Computed values

## hexagonal GaN, nickel incorporated on the gallium sublattice, charge 0, spin 3/2, about C3v symmetry, nucleus: Ga with 4 N at 1.95 Å, 5.51 Å from the atom with the most spin, mean of 3 alike
r2SCAN on HSE06 geometries results
quadrupole coupling eQVzz/h of ⁶⁹Ga: 2.06 MHz
net spin on the atom (in its Voronoi cell): 0.000 electrons